| crystal | space group | system | theory | remark | result |
|---|---|---|---|---|---|
| Pt5AlSn | P4/mmm | neutral Al vacancy (V_Al), 28-atom host supercell, chemical potentials taken from the elemental phases | SevenNet-l3i5 (machine-learned potential) | - | formation energy 3.91 eV |
| Ti2PtPdGa2 | P-6m2 | Pb incorporated on the Ga sublattice (Pb_Ga) (next to 3 Pd, 2 Pt and 6 Ti), on 1 of 12 sublattice sites | AM05 | doubtful: it includes the strain energy of another functional's geometry | substitution energy E_sub 1.64 eV |